First-principles data

Ra3Sr3SO5 (space group Cm); PET-MAD-S 1.6+D3(BJ) (machine-learned potential); volume: 23 Å³ per atom
KMgZnBO3Cl2 (space group R3); DD-RSH-CAM; calculated band gap: 8.9 eV
AgAuI2 (space group C2/m); r²SCAN; mean distance from the Ag site to its 2 nearest neighbours: 2.724 Å
Sc3Se2S (space group Immm), -1% uniaxial strain along [001]; HSE; volume: 19 Å³ per atom